A surface Ta atom (bonded to 5 N, and to Ge of the adsorbate; 0.6 Å below the adsorbate-free surface's top heavy atom) beside reacted GeCl4 (split into Cl2Ge (on Ta) and 2 × Cl (on Ta)) on bare cubic TaN(100), distorted (coverage 0.65 per nm²) was studied in PBEsol ΔSCF on r2SCAN+rVV10 geometries (remark: its lab check passed, but had no case like this; the thin slab distorts; the surface is metastable, as it has a lower form; the slab is probably too thin, so it may be 0.4 eV off; its calibration, in a metal, may not carry over; other products may be lower), where its core-level Ta 4f7/2 binding energy (from the Fermi level, calibrated to one measured line) equals 23.30 eV.

A surface Ta atom (bonded to 10 Ta, and to Si of the adsorbate; 0.1 Å above the adsorbate-free surface's top heavy atom) beside reacted SiCl4 (split into ClSi (on Ta) and 3 × Cl (on Ta)) on adsorbate-free Ta (110) facet (coverage 0.81 per nm²) was studied in RPBE ΔSCF on r2SCAN+rVV10 geometries (remark: its lab check passed, but had no case like this; other products may be lower), where its core-level Ta 4f7/2 binding energy (from the Fermi level, calibrated to one measured line) equals 22.05 eV and its core-level Ta 4f7/2 binding-energy shift (relative to the substrate's own line) equals 0.48 eV.

Within PBEsol ΔSCF on r2SCAN+rVV10 geometries, a Ta atom (in C6H19N3OTa; bonded to 3 N and O, and to 2 O of the surface) of the adsorbed product of the step O-Ta(NMe2)4* + H2O → O-Ta(NMe2)3(OH)* + HNMe2 (earlier: Ta(NMe2)5 binds at O-H and loses NMe2 as HNMe2) on hydroxylated h-La2O3(0001) with 10.0 OH nm⁻² (coverage 0.83 per nm²) (remark: its lab check passed, but had no case like this; one of several forms of this termination; the surface is metastable, as it has a lower form; its calibration, in a metal, may not carry over; the product may have lower forms; a little less sure, as it converged slowly; less sure for a transition metal in a compound) is found to have a core-level Ta 4f7/2 binding energy (from the vacuum level of the adsorbate-free surface, calibrated to one measured line) of 27.96 eV.

A Ta atom (in C8H19N2Ta; bonded to 2 N, and to 2 O of the surface) of the adsorbed product of the step O-H* + O-Ta(NtBu)(NEt2)2* → (O)2Ta(NtBu)(NEt2)* + HNEt2 (earlier: Ta(NtBu)(NEt2)3 binds at O-H and loses NEt2 as HNEt2) on a-Ta2O5 (4.7 OH/nm²) (coverage 0.79 per nm²) was studied in HSE06 ΔSCF on r2SCAN+rVV10 geometries (remark: its lab check passed, but had no case like this; one small patch, and a learned potential made the glass; the surface is metastable, as it has a lower form; its calibration, in a metal, may not carry over; the product may have lower forms; less sure for a transition metal in a compound), where its core-level Ta 4f7/2 binding energy (from the vacuum level of the adsorbate-free surface, calibrated to one measured line) equals 28.88 eV.

A Ta atom (bonded to 4 N, and to Si of the surface) of intact adsorbed Ta(NtBu)(NEt2)3 on clean Si(100)-p(2×2) with buckled dimers (coverage 0.42 per nm²) was studied in PBEsol ΔSCF on r2SCAN+rVV10 geometries (remark: its lab check passed, but had no case like this; its calibration, in a metal, may not carry over; at best metastable, as a reacted form is lower; less sure, as electrons probably drifted into a level that the hole pulls down; less sure for a transition metal in a compound), where its core-level Ta 4f7/2 binding energy (from the vacuum level of the adsorbate-free surface, calibrated to one measured line) equals 29.18 eV.

A Ta atom (in C12H29N3Ta; bonded to 3 N, and to 2 O of the surface) of the adsorbed product of the step O-H* + Ta(NtBu)(NEt2)3 → O-Ta(NtBu)(NEt2)2* + HNEt2 on hydroxylated monoclinic HfO2(-111) surface (2.3 terminal OH/nm², 2.3 bridging OH/nm²) (coverage 0.76 per nm²) was studied in HSE06 ΔSCF on r2SCAN+rVV10 geometries (remark: its lab check passed, but had no case like this; its calibration, in a metal, may not carry over; the product may have lower forms; less sure for a transition metal in a compound), where its core-level Ta 4f7/2 binding energy (from the vacuum level of the adsorbate-free surface, calibrated to one measured line) equals 30.01 eV.

A Ta atom (bonded to 5 N, and to O of the surface) of intact adsorbed Ta(NMe2)5 on clean (-111) face of ZrO2 in the monoclinic phase (coverage 0.75 per nm²) was studied in PBEsol ΔSCF on r2SCAN+rVV10 geometries (remark: its lab check passed, but had no case like this; partly dissociated, with a bond stretched by over 18%; its calibration, in a metal, may not carry over; less sure for a transition metal in a compound), where its core-level Ta 4f7/2 binding energy (from the vacuum level of the adsorbate-free surface, calibrated to one measured line) equals 29.69 eV.